When LiSrCuF6 (space group #149) (uniaxial strain ∥ [1-100]: +2.25%) is calculated with DFT-PBEsol, the net magnetic moment is 0.22 μB/atom. We ran PBEsol0 on Sr3Hf2PbO9 (space group #164) and found that its lowest optical phonon at the zone centre (negative if imaginary) is -146.9 cm⁻¹. We ran DFT-PBEsol on CsMgN3O6 (space group #146) (remark: doubtful) and found that its hole mass (harmonic mean over directions) is 4.054 m_e. We ran DFT (r2SCAN) on ZrNi2P2 (space group #139) ((100)-plane biaxial strain: +1%) (remark: without LO-TO splitting) and found that its highest zone-center phonon frequency is 415 cm-1.